[DFT (PBEsol)] ordered Ti0.75Hf0.25C (#65): formation enthalpy = -0.9 eV/atom
[DFT (PBEsol)] manganese cobalt silicide (Mn2Co3Si) (#65), (001) in-plane biaxial strain of -1.5%: net magnetization = 1.5 μB/atom
[DD-RSH-CAM] calcium bismuth niobium oxide (Ca2BiNbO6) (#12): calculated smallest direct gap = 3.709 eV
[PET-OMAD-S (machine-learned potential)] intermetallic ZrPtPb (#216): formation enthalpy = -0.8 eV/atom
[DFT (PBEsol)] nickel cobalt silicide (NiCo3Si8) (#65): cell volume per atom = 13 Å³ per atom
[SevenNet-0 (machine-learned potential)] intermetallic Ca2GdIr (#63): lowest zone-center optical phonon frequency (negative if imaginary) = 41.57 cm⁻¹
[TPSS] intermetallic Hf2Ni3Cu3 (#155) (remark: doubtful: it includes the strain energy of another functional's geometry): formation enthalpy = -0.3 eV/atom
[r2SCAN meta-GGA] ordered In0.2Al0.8Sb (#44): hole conductivity effective mass (directional harmonic mean) = 0.203 mₑ